First-principles data

* InOH (Fddd): SevenNet-0+D3(BJ) (machine-learned potential) volume 12.0 Å³ per atom